With RPBE//r²SCAN+rVV10, we obtain for the etch step (*Ge)2(*GeCl)GeCl + NH3(g) → (*Ge)2(*GeCl)Ge(NH2) + HCl(g) (NH3 replacing Cl) on Ge(100)-(2×1), with one Cl on each dimer atom (1.28 nm² cell) (remark: r2SCAN+rVV10 missed its lab check on barriers; the saddle may be that of another motion) an E_a,rev (from adsorbed products) of 0.27 eV. With RPBE//r²SCAN+rVV10, we obtain for the etch step *Ga + *OH + HF(g) + HF(g) → *Ga-F + HF(g) + H2O(g) (HF turning OH into H2O, with a second HF as the proton's relay) on GaN(0001), with OH on three in four of the top Ga atoms and H2O on the rest (1.05 nm² cell) (remark: not checked against measurements; a higher saddle may lie on the way; the polar slab has an unscreened field; the saddle covers only a later part of the step; the saddle covers only part of the step; the saddle may be that of another motion; the surface is metastable, as it has a lower form) a backward barrier from an intermediate of 0.35 eV. With HSE06-D3(BJ)//r²SCAN+rVV10 with a ωB97M-V cluster correction, we obtain for the reaction GeCl3* + H* → GeCl2* + HCl(g) (elimination from an adsorbed fragment; the group's Cl leaves with the other site's H) at the two atoms of one dimer (Si-GeCl3 and Si-H) on otherwise H-covered Si(001)-2×1 (2.36 nm² cell) (remark: not checked against measurements; the path's product lies well above the lowest; the saddle may be that of another motion) an activation barrier for the reverse reaction, starting from the adsorbed products of 0.04 eV.